CuCl2(001) facet, reaction Cu* + 2 Cl* + CO(g) → Cu vacancy + CuCl2(CO)(g) at a top Cu atom (originally bonded to 4 Cl), 1.67 nm² surface cell by r2SCAN+rVV10 (remark: not checked against measurements; a lower magnetic state may exist) -> overall energy of reaction per atom etched 2.77 eV